DFT results

According to r²SCAN+rVV10 with HSE06 band edges, C_{P} in CdPSb [C2, #5] (in the growth that favours it most) has a formation energy with the Fermi level at midgap of 2.79 eV.
According to r²SCAN with HSE06 band edges, Li_{Sr} in Mg3N4SiSr [I41/a, #88] (in the growth that favours it most) (remark: further charges may be stable) has a formation energy E_f of the defect with charge 0 for a Fermi level at the top of the valence band of 2.04 eV and a formation energy E_f of the defect with charge -1 for a Fermi level at the top of the valence band of 2.65 eV.
According to r²SCAN+rVV10, Pt3Se4 [R-3m] has a distance between the nearest platinum and selenium atoms of 2.44 Å.
According to r²SCAN with HSE06 band edges, Cl_{O} in Ba3Zr2O7 (barium zirconium oxide) [I4/mmm, #139] (site 4e at 0 0 0.31) has a transition level ε(0/+) measured from the VBM of 4.68 eV and a transition level ε(0/+) measured down from the CBM of 0.00 eV.
According to r²SCAN+rVV10 with HSE06 band edges, Cu_{i} in chalcopyrite CuInTe2 (in the growth that favours it most) has a formation energy E_f of the defect with charge +1 for a Fermi level at the top of the valence band of 0.70 eV, a formation energy E_f of the defect with charge 0 for a Fermi level at the top of the valence band of 1.71 eV and a formation energy E_f of the defect with charge -1 for a Fermi level at the top of the valence band of 3.00 eV.
At the r²SCAN+U level, the (0001) surface plane of BiCoO6Se [P-31c, #163] (terminated by a half-occupied layer of Bi over 3 O, from the bulk band edges) shows an ionization energy of 5.2 eV.
At the DFT-HSE06 level, Cl2IIr [P-1, #2] shows a calculated energy band gap of an isolated layer of 2.84 eV.
According to r²SCAN with HSE06 band edges, Li_{Ca} in CaF2 (calcium fluoride) [Fm-3m, #225] has a zero-phonon line for electron capture in charge state 0 of 7.97 eV, a Franck–Condon shift for electron capture at charge 0 of 3.08 eV, an average phonon energy for electron capture in charge state 0 of 48 meV, a lower-bound Huang-Rhys factor for capture of an electron by the defect with charge 0 of 63.7, a classical barrier for nonradiative electron capture in the 0 charge state of 1.94 eV and a photoluminescence peak energy for radiative recombination of a conduction-band electron with the defect in charge state 0 of 4.89 eV.